ZrMo3N [P4/mmm], (110) surface | r²SCAN | work function: 4.12 eV
WB6 [C2/m] | r²SCAN | volume: 8.4 Å³/atom
RuAgO3 [R-3, rhombohedral] | r²SCAN | net magnetic moment: 0.00 μB/atom
Cu2Li2O3 [Ama2, orthorhombic] | r²SCAN | density: 4.67 g/cm³ | energy above competing phases: 19 meV/atom | cohesive energy: 4.09 eV/atom | states at Fermi level: 0.23 per eV per atom
Ni3Mo2WSi3 [Pnma, orthorhombic] | r²SCAN | bulk modulus: 253 GPa
Ge2Si3Se5 [C2/m, monoclinic] | r2SCAN+rVV10 | volume: 26.7 Å³/atom
NbTaSb2 [Imm2, orthorhombic] | r2SCAN+rVV10 | density: 10.24 g/cm³ | energy above competing phases: 166 meV/atom | cohesive energy: 5.31 eV/atom | states at Fermi level: 0.10 per eV per atom
SrP2Se6 [C2/m] | r²SCAN | density: 3.82 g/cm³ | energy above competing phases: 117 meV/atom | cohesive energy: 3.18 eV/atom